When VPt$_2$/SiGe (001) is calculated with r2SCAN with HSE06 band edges (remark: this method failed its lab check), the barrier height Φ$_{Bn}$ is 0.86 eV and the barrier height Φ$_{Bp}$ is 0.18 eV.
We ran r2SCAN with HSE06 band edges on YGa6 on GaP(001) (remark: this method failed its lab check) and found that its barrier height Φ$_{Bn}$ is 0.81 eV and its barrier height Φ$_{Bp}$ is 1.42 eV.
When ZrC/4H-SiC (000-1) is calculated with r2SCAN with HSE06 band edges (remark: this method failed its lab check), the barrier height Φ$_{Bn}$ is 1.72 eV and the barrier height Φ$_{Bp}$ is 1.42 eV.
When Ba$_3$GeO (010) covered by Nb$_3$Pt (100) is calculated with r2SCAN+rVV10 with HSE06 band edges (remark: this method failed a lab check: a barrier's change between two metals on one substrate), the barrier height Φ$_{Bn}$ is 0.60 eV and the barrier height Φ$_{Bp}$ is -0.02 eV.